Calculated properties

With r²SCAN, we obtain for ScHTe (space group No. 187) (carriers: holes, per-atom: 0.1) a r2SCAN-calculated critical temperature for superconductivity at a hole doping level of 0.1 per atom of 14.2 K, a r2SCAN-based critical temperature for superconductivity in anisotropic theory under p-type doping of 0.1 holes per atom of 14.6 K, a λ (r2SCAN, 0.1 holes/atom) of 0.88 and a logarithmic average frequency of the Eliashberg function α²F(ω) from r2SCAN with 0.1 doped holes per atom of 23.6 meV.
Calculations on half-Heusler NbRuSb (space group No. 216) (carriers: holes, per-atom: 0.1) with r²SCAN yield a r2SCAN-calculated critical temperature for superconductivity at a hole doping level of 0.1 per atom of 0.0 K, a r2SCAN-based critical temperature for superconductivity in anisotropic theory under p-type doping of 0.1 holes per atom of 0.0 K, a λ (r2SCAN, 0.1 holes/atom) of 0.27 and a logarithmic average frequency of the Eliashberg function α²F(ω) from r2SCAN with 0.1 doped holes per atom of 20.0 meV.
Calculations on LiCu3H4 (space group I-42m) (carriers: holes, per-atom: 0.1) with r²SCAN yield a r2SCAN-calculated critical temperature for superconductivity at a hole doping level of 0.1 per atom of 4.1 K, a r2SCAN-based critical temperature for superconductivity in anisotropic theory under p-type doping of 0.1 holes per atom of 4.0 K, a λ (r2SCAN, 0.1 holes/atom) of 0.63 and a logarithmic average frequency of the Eliashberg function α²F(ω) from r2SCAN with 0.1 doped holes per atom of 18.5 meV.
With r²SCAN, we obtain for AlSb (space group Pm-3n) (carriers: holes, per-atom: 0.1) (remark: the doped crystal may be unstable) a r2SCAN-calculated critical temperature for superconductivity at a hole doping level of 0.1 per atom of 1.3 K, a r2SCAN-based critical temperature for superconductivity in anisotropic theory under p-type doping of 0.1 holes per atom of 1.3 K, a λ (r2SCAN, 0.1 holes/atom) of 0.55 and a logarithmic average frequency of the Eliashberg function α²F(ω) from r2SCAN with 0.1 doped holes per atom of 8.7 meV.
With r²SCAN, we obtain for Cu3Mo3AsS3 (space group No. 148) (carriers: holes, per-atom: 0.1) a r2SCAN-calculated critical temperature for superconductivity at a hole doping level of 0.1 per atom of 9.7 K, a r2SCAN-based critical temperature for superconductivity in anisotropic theory under p-type doping of 0.1 holes per atom of 9.9 K, a λ (r2SCAN, 0.1 holes/atom) of 0.85 and a logarithmic average frequency of the Eliashberg function α²F(ω) from r2SCAN with 0.1 doped holes per atom of 16.2 meV.
With r²SCAN, we obtain for Be2SiP2Se (space group No. 119) (carriers: holes, per-atom: 0.1) a r2SCAN-calculated critical temperature for superconductivity at a hole doping level of 0.1 per atom of 11.4 K, a r2SCAN-based critical temperature for superconductivity in anisotropic theory under p-type doping of 0.1 holes per atom of 12.2 K and a λ (r2SCAN, 0.1 holes/atom) of 0.74.
Calculations on wurtsalt ZnZrN2 (space group P3m1) (carriers: holes, per-atom: 0.1) with r²SCAN yield a r2SCAN-calculated critical temperature for superconductivity at a hole doping level of 0.1 per atom of 0.2 K, a r2SCAN-based critical temperature for superconductivity in anisotropic theory under p-type doping of 0.1 holes per atom of 0.2 K, a λ (r2SCAN, 0.1 holes/atom) of 0.31 and a logarithmic average frequency of the Eliashberg function α²F(ω) from r2SCAN with 0.1 doped holes per atom of 26.8 meV.
With r²SCAN, we obtain for AgMg2InS4 (space group No. 65) (carriers: holes, per-atom: 0.1) a r2SCAN-calculated critical temperature for superconductivity at a hole doping level of 0.1 per atom of 3.3 K, a r2SCAN-based critical temperature for superconductivity in anisotropic theory under p-type doping of 0.1 holes per atom of 3.7 K, a λ (r2SCAN, 0.1 holes/atom) of 0.60 and a logarithmic average frequency of the Eliashberg function α²F(ω) from r2SCAN with 0.1 doped holes per atom of 13.8 meV.
Calculations on LiSm3SnSe3S4 (space group No. 173) (carriers: holes, per-atom: 0.1) with r²SCAN yield a r2SCAN-calculated critical temperature for superconductivity at a hole doping level of 0.1 per atom of 0.8 K, a r2SCAN-based critical temperature for superconductivity in anisotropic theory under p-type doping of 0.1 holes per atom of 0.8 K, a λ (r2SCAN, 0.1 holes/atom) of 0.44 and a logarithmic average frequency of the Eliashberg function α²F(ω) from r2SCAN with 0.1 doped holes per atom of 11.7 meV.
With r²SCAN, we obtain for Mg3GeTe (space group No. 160) (carriers: holes, per-atom: 0.1) a r2SCAN-calculated critical temperature for superconductivity at a hole doping level of 0.1 per atom of 0.0 K, a r2SCAN-based critical temperature for superconductivity in anisotropic theory under p-type doping of 0.1 holes per atom of 0.0 K, a λ (r2SCAN, 0.1 holes/atom) of 0.30 and a logarithmic average frequency of the Eliashberg function α²F(ω) from r2SCAN with 0.1 doped holes per atom of 13.7 meV.
With r²SCAN, we obtain for Mg3Ge3Se4S2 (space group No. 164) (carriers: holes, per-atom: 0.1) a r2SCAN-calculated critical temperature for superconductivity at a hole doping level of 0.1 per atom of 16.1 K, a r2SCAN-based critical temperature for superconductivity in anisotropic theory under p-type doping of 0.1 holes per atom of 15.8 K, a λ (r2SCAN, 0.1 holes/atom) of 1.60 and a logarithmic average frequency of the Eliashberg function α²F(ω) from r2SCAN with 0.1 doped holes per atom of 10.3 meV.
Calculations on Na2Sn2S3 (space group No. 8) (carriers: holes, per-atom: 0.1) with r²SCAN yield a r2SCAN-calculated critical temperature for superconductivity at a hole doping level of 0.1 per atom of 5.6 K, a r2SCAN-based critical temperature for superconductivity in anisotropic theory under p-type doping of 0.1 holes per atom of 5.8 K, a λ (r2SCAN, 0.1 holes/atom) of 1.12 and a logarithmic average frequency of the Eliashberg function α²F(ω) from r2SCAN with 0.1 doped holes per atom of 6.0 meV.
With r²SCAN, we obtain for CaSnTe2 (space group No. 166) (carriers: holes, per-atom: 0.1) a r2SCAN-calculated critical temperature for superconductivity at a hole doping level of 0.1 per atom of 2.5 K, a r2SCAN-based critical temperature for superconductivity in anisotropic theory under p-type doping of 0.1 holes per atom of 2.6 K, a λ (r2SCAN, 0.1 holes/atom) of 0.64 and a logarithmic average frequency of the Eliashberg function α²F(ω) from r2SCAN with 0.1 doped holes per atom of 7.9 meV.
With r²SCAN, we obtain for Ca3PbTe4 (space group Pm-3m) (carriers: holes, per-atom: 0.1) a r2SCAN-calculated critical temperature for superconductivity at a hole doping level of 0.1 per atom of 1.3 K, a r2SCAN-based critical temperature for superconductivity in anisotropic theory under p-type doping of 0.1 holes per atom of 2.9 K, a λ (r2SCAN, 0.1 holes/atom) of 0.54 and a logarithmic average frequency of the Eliashberg function α²F(ω) from r2SCAN with 0.1 doped holes per atom of 7.6 meV.
Calculations on KGaTe2 (space group No. 140) (carriers: holes, per-atom: 0.1) with r²SCAN yield a r2SCAN-calculated critical temperature for superconductivity at a hole doping level of 0.1 per atom of 0.2 K, a r2SCAN-based critical temperature for superconductivity in anisotropic theory under p-type doping of 0.1 holes per atom of 0.2 K, a λ (r2SCAN, 0.1 holes/atom) of 0.36 and a logarithmic average frequency of the Eliashberg function α²F(ω) from r2SCAN with 0.1 doped holes per atom of 7.7 meV.
With r²SCAN, we obtain for CdHfN2 (space group R-3m) (carriers: holes, per-atom: 0.1) a r2SCAN-calculated critical temperature for superconductivity at a hole doping level of 0.1 per atom of 0.0 K, a r2SCAN-based critical temperature for superconductivity in anisotropic theory under p-type doping of 0.1 holes per atom of 0.1 K, a λ (r2SCAN, 0.1 holes/atom) of 0.29 and a logarithmic average frequency of the Eliashberg function α²F(ω) from r2SCAN with 0.1 doped holes per atom of 25.7 meV.
With r²SCAN, we obtain for B3AsSe2 (space group No. 164) (carriers: holes, per-atom: 0.1) a r2SCAN-calculated critical temperature for superconductivity at a hole doping level of 0.1 per atom of 3.6 K, a r2SCAN-based critical temperature for superconductivity in anisotropic theory under p-type doping of 0.1 holes per atom of 5.8 K, a λ (r2SCAN, 0.1 holes/atom) of 0.48 and a logarithmic average frequency of the Eliashberg function α²F(ω) from r2SCAN with 0.1 doped holes per atom of 38.6 meV.
With r²SCAN, we obtain for Al2BiP (space group No. 122) (carriers: holes, per-atom: 0.1) a r2SCAN-calculated critical temperature for superconductivity at a hole doping level of 0.1 per atom of 12.8 K, a r2SCAN-based critical temperature for superconductivity in anisotropic theory under p-type doping of 0.1 holes per atom of 13.0 K, a λ (r2SCAN, 0.1 holes/atom) of 1.32 and a logarithmic average frequency of the Eliashberg function α²F(ω) from r2SCAN with 0.1 doped holes per atom of 10.2 meV.
With r²SCAN, we obtain for SiBCP (space group No. 160) (carriers: holes, per-atom: 0.1) a r2SCAN-calculated critical temperature for superconductivity at a hole doping level of 0.1 per atom of 1.4 K, a r2SCAN-based critical temperature for superconductivity in anisotropic theory under p-type doping of 0.1 holes per atom of 1.8 K, a λ (r2SCAN, 0.1 holes/atom) of 0.37 and a logarithmic average frequency of the Eliashberg function α²F(ω) from r2SCAN with 0.1 doped holes per atom of 57.3 meV.